optB88-vdW//rev-vdW-DF2 gives the reaction Ru(tmm)(CO)3* → Ru(CH2C(CH)CH2)(CO)3* + H* on Al-terminated RuAl(100) (tmm: trimethylenemethane) (remark: the same calculation in rev-vdW-DF2 missed its lab check) an energy barrier for the surface reaction from the adsorbed initial state of 1.34 eV and an ETS relative to the gas-phase reactant of -0.37 eV. RPBE//rev-vdW-DF2 predicts that cleavage of iodine from surface-bound SiBrI₂, with SiBrI and I both staying adsorbed, on tetragonal MoSi₂(112) terminated by silicon (remark: the surface itself rearranges) has an energy barrier for the surface reaction from the adsorbed initial state of 0.33 eV. optB88-vdW//rev-vdW-DF2 predicts that BHOC(CH₃)(CHC(CH₃)(O))* → acac* + BH* on Cu(111) (acac: acetylacetonate) (remark: the same calculation in rev-vdW-DF2 missed its lab check) has an energy barrier for the surface reaction from the adsorbed initial state of 1.06 eV. RPBE//rev-vdW-DF2 predicts that BHCl* → BCl* + H* on Rh(211) has an energy barrier for the surface reaction from the adsorbed initial state of 0.01 eV. r2SCAN+rVV10//rev-vdW-DF2 predicts that CH₃CH₂CH₂CH₂* → CH₃CH₂CH₂CH* + H* on Ir(211) (remark: the same calculation in rev-vdW-DF2 missed its lab check) has an energy barrier for the surface reaction from the adsorbed initial state of 0.06 eV. rev-vdW-DF2 gives SiFCH₃* → SiCH₃* + F* on Mo(110) (remark: this method missed its lab check) an energy barrier for the surface reaction from the adsorbed initial state of 0.16 eV. RPBE//rev-vdW-DF2 gives Ta(CH₃)₃(NH₃)Cl₂(ads) → Ta(CH₃)₃Cl₂(ads) + NH₃(ads) on ε-TaN(101̄1) (N termination) (remark: the barrier may be far too high, as the path may not begin at the reactant's lowest pose) an energy barrier for the surface reaction from the adsorbed initial state of 0.82 eV. optB88-vdW//rev-vdW-DF2 predicts that the reaction Ru(EtCp)2* → Ru(EtCp)* + (EtCp)* on Ru(0001) precovered with 10.1 H per nm² (supercell area of 1.59 nm²) (remark: the same calculation in rev-vdW-DF2 missed its lab check on clean surfaces' barriers; the search may have missed a lower arrangement of the layer; DFT didn't follow the whole path) has an energy barrier for the surface reaction from the adsorbed initial state of 1.53 eV. r2SCAN+rVV10//rev-vdW-DF2 gives NiCl* → Ni* + Cl* on NiSi(111) (Ni/Si termination) (remark: the same calculation in rev-vdW-DF2 missed its lab check; the saddle has no imaginary mode on a rigid slab; the surface itself rearranges; the barrier may be too low, as DFT didn't follow the whole path) an energy barrier for the surface reaction from the adsorbed initial state of 0.83 eV. r2SCAN+rVV10//rev-vdW-DF2 gives the elementary step CH₂C(C)O* + * → CH₂CO* + C* on Pt(111) (remark: the same calculation in rev-vdW-DF2 missed its lab check) an energy barrier for the surface reaction from the adsorbed initial state of 0.62 eV. r2SCAN+rVV10//rev-vdW-DF2 predicts that the reaction Ir(C2H5)F5* → IrF5* + C2H5* on Al/Ir-terminated IrAl(110) (remark: the same calculation in rev-vdW-DF2 missed its lab check; only an estimate, as no saddle converged) has an energy barrier for the surface reaction from the adsorbed initial state of 0.84 eV. RPBE//rev-vdW-DF2 predicts that AlF₂I_ads → AlF₂_ads + I_ads on aluminum-terminated Al₃Ta(110) has an energy barrier for the surface reaction from the adsorbed initial state of 0.53 eV and an ETS relative to the gas-phase reactant of -1.22 eV. optB88-vdW//rev-vdW-DF2 predicts that the decomposition of surface-bound CH₂C(CH₂)N to surface-bound CH₂CN and CH₂ on silicon-terminated NiSi₂(111) (remark: the same calculation in rev-vdW-DF2 missed its lab check) has an energy barrier for the surface reaction from the adsorbed initial state of 1.89 eV. RPBE//rev-vdW-DF2 predicts that *CHCC decomposition to *CH + *C2 over the Si-terminated (111) facet of CoSi₂ already covered by 8.1 O adatoms per nm² (supercell area of 1.12 nm²) (remark: the surface itself rearranges; the layer rearranges into a lower form than its reference; an adsorbed state may be short-lived; the layer has a lower arrangement that the search missed; the barrier may be too high, as the path starts above the reactants' lowest state; counts from the reactant's rearranged layer; the top may be too high, as its layer is in a higher form than the reactant's; the search may have missed a lower arrangement of the layer; may include a further rebuilding of the surface) has an energy barrier for the surface reaction from the adsorbed initial state of 1.74 eV and an Ea,rev (from separately adsorbed products) of 0.54 eV. RPBE//rev-vdW-DF2 predicts that the formation of SiI₃* and Me-amd* from SiI₃N(C(CH₃)(NCH₃))(CH₃)* on the Ni-terminated (100) facet of δ-Ni₂Si (indexed with b < a < c) (Me-amd: N,N'-dimethylacetamidinate) (remark: a lower, chelated state may have been missed; the path may rise further; only an estimate, as no saddle converged; further bonds break past the saddle) has an energy barrier for the surface reaction from the adsorbed initial state of 0.14 eV. r2SCAN+rVV10//rev-vdW-DF2 gives H loss from cyclo[CH₂CH₂CH₂CH₂CHCH]* to the surface, giving cyclo[CH₂CH₂CH₂CHCHCH]* + H*, on Co(0001) (remark: the same calculation in rev-vdW-DF2 missed its lab check) an energy barrier for the surface reaction from the adsorbed initial state of 0.39 eV and an ETS relative to the gas-phase reactant of -0.90 eV. r2SCAN+rVV10//rev-vdW-DF2 gives Al(CH₃)₂F* → Al(CH₃)₂* + F* on W(110) (remark: the same calculation in rev-vdW-DF2 missed its lab check; a bond is so stretched that an adsorbate may be little more than its pieces) an energy barrier for the surface reaction from the adsorbed initial state of 0.81 eV. r2SCAN+rVV10//rev-vdW-DF2 predicts that the elementary step SiClI₂* → SiI₂* + Cl* on the Si-terminated (210) surface of TiSi (cell with b < c < a) (remark: the same calculation in rev-vdW-DF2 missed its lab check; only an estimate, as no saddle converged) has an energy barrier for the surface reaction from the adsorbed initial state of 0.23 eV. rev-vdW-DF2 predicts that the surface reaction Al(N(CH₃)₂)F(ads) → AlF(ads) + N(CH₃)₂(ads) on aluminum-terminated Al₃Ti(110) (remark: this method missed its lab check) has an energy barrier for the surface reaction from the adsorbed initial state of 0.94 eV. optB88-vdW//rev-vdW-DF2 gives the reaction AlH(Me-amd)* → AlH* + Me-amd* on Ni(111) (Me-amd: N,N'-dimethylacetamidinate) (remark: the same calculation in rev-vdW-DF2 missed its lab check) an energy barrier for the surface reaction from the adsorbed initial state of 0.39 eV. RPBE//rev-vdW-DF2 predicts that the reaction acac* → CH3C(O)CHC(CH2)O* + H* on Al-terminated θ-CuAl2(001) (acac: acetylacetonate) (remark: the surface itself rearranges) has an energy barrier for the surface reaction from the adsorbed initial state of 1.22 eV. r2SCAN+rVV10//rev-vdW-DF2 gives the decomposition of surface-bound SiCl₂CH₃ to surface-bound CH₃ and SiCl₂ on silicon-terminated Mo₃Si(110) (remark: the same calculation in rev-vdW-DF2 missed its lab check) an energy barrier for the surface reaction from the adsorbed initial state of 1.11 eV. rev-vdW-DF2 predicts that the CoSi(100) surface reaction SiH₃N(C(CH₃)(NCH(CH₃)₂))(CH(CH₃)₂) → SiH₂N(C(CH₃)(NCH(CH₃)₂))(CH(CH₃)₂) + H (Co/Si termination, all species adsorbed) (remark: this method missed its lab check; it probably has a faster way to split) has an energy barrier for the surface reaction from the adsorbed initial state of 0.53 eV and an ETS relative to the gas-phase reactant of -2.01 eV. optB88-vdW//rev-vdW-DF2 predicts that SiO(ads) → O(ads) + Si(ads) on γ-TiAl(110) (Al-terminated) (remark: the same calculation in rev-vdW-DF2 missed its lab check; the saddle has no imaginary mode on a rigid slab) has an energy barrier for the surface reaction from the adsorbed initial state of 0.06 eV and an ETS relative to the gas-phase reactant of -2.95 eV. RPBE//rev-vdW-DF2 predicts that CH₃CH* → CH₃* + CH* on Al/Rh-terminated RhAl(110) has an energy barrier for the surface reaction from the adsorbed initial state of 1.37 eV. rev-vdW-DF2 gives (CH₃)₃CNH₂* → CH₃C(CH₃)CH₃* + NH₂* on the Mo/N-terminated β-Mo₂N(001) surface (remark: this method missed its lab check) an energy barrier for the surface reaction from the adsorbed initial state of 1.31 eV and an ETS relative to the gas-phase reactant of -0.28 eV. RPBE//rev-vdW-DF2 predicts that the reaction Hacac* → acac* + H* on Si-terminated IrSi(011) (axes b < a < c) (Hacac: acetylacetone (enol), acac: acetylacetonate) has an energy barrier for the surface reaction from the adsorbed initial state of 0.34 eV and an ETS relative to the gas-phase reactant of 0.04 eV. RPBE//rev-vdW-DF2 gives the reaction CH2NH* → CHNH* + H* on Si-terminated C49-TiSi2(021) (axes a < c < b) (remark: the surface itself rearranges) an energy barrier for the surface reaction from the adsorbed initial state of 0.92 eV. rev-vdW-DF2 gives CH₃NCCH₂* → CH₃N* + CH₂C* on Al/Sc-terminated Al₃Sc(111) (remark: this method missed its lab check) an energy barrier for the surface reaction from the adsorbed initial state of 1.01 eV and an ETS relative to the gas-phase reactant of -1.55 eV. optB88-vdW//rev-vdW-DF2 predicts that the reaction HfBr* → Hf* + Br* on Si-terminated HfSi(210) (axes b < c < a) (remark: the same calculation in rev-vdW-DF2 missed its lab check) has an energy barrier for the surface reaction from the adsorbed initial state of 0.98 eV. RPBE//rev-vdW-DF2 gives the reaction AlCl* → Al* + Cl* on Al/Ni-terminated NiAl(110) precovered with 10.7 O per nm² (supercell area of 0.94 nm²) (remark: the surface itself rearranges; only an estimate, as no saddle converged; the top lies below the separated reactants or products) an energy barrier for the surface reaction from the adsorbed initial state of 1.16 eV and an Ea,rev (from separately adsorbed products) of -0.56 eV. r2SCAN+rVV10//rev-vdW-DF2 gives SiBr₂I₂_ads → SiBrI₂_ads + Br_ads on silicon-terminated NbSi₂(101̄2) (remark: the same calculation in rev-vdW-DF2 missed its lab check; further bonds break past the saddle) an energy barrier for the surface reaction from the adsorbed initial state of 0.21 eV and an ETS relative to the gas-phase reactant of -0.53 eV.